DFT results

Formula & Case & Method & Remark & NQCC C_Q for ¹⁷O [MHz] \\
\hline
amorphous InGaZnO$_4$ cooled from the melt at 3 K/ps & O atom (bonded to 1 In, 1 Ga and 1 Zn; 2.86 Å from the defect) at interstitial H (charge -1; as a hydroxyl; nearest metals Ga at 2.4 Å, Ga at 2.5 Å, Zn at 2.5 Å, Ga at 2.8 Å and In at 2.8 Å) & LAK on r2SCAN geometries & such values missed their lab check; a learned potential made the glass; the structure isn't a minimum in HSE06; metals trap two of the electrons, and in HSE06 such forms are almost never as stable as charge +1; includes a lasting rearrangement of the glass & 4.47 \\